the gas-phase dissociative ionization e⁻ + GaI → Ga + I⁺ + 2 e⁻ by r²SCAN-D4//ωB97X-D3(BJ) (remark: not checked against measurements) => 0 K thermochemical limit for the reaction 13.89 eV